{"compound": "beta-Ga2O3", "space_group": "C2/m", "system": "Ca on Ga's site next to a vacancy of O, on the Ga site with 4 O neighbours at a mean 1.84 Å and the O site with 3 Ga neighbours at a mean 1.91 Å, net spin 2 μB at charge +3 and 1 μB at charge +2", "method": "r²SCAN", "remark": "one charge would lose its carrier to a band; the host also self-traps holes; such energies were too low in their lab check", "E_opt (vertical), hole photoionization to the valence band from charge +3 [eV]": 0.41}
{"compound": "HfZrO4", "space_group": "Pc", "system": "La on Zr's site, net spin 2 μB at charge +1 and 1 μB at charge 0", "method": "r²SCAN", "remark": "the same atoms are lower as another defect; one charge would lose its carrier to a band; the host also self-traps holes; such energies were too low in their lab check", "E_opt (vertical), hole photoionization to the valence band from charge +1 [eV]": 0.85}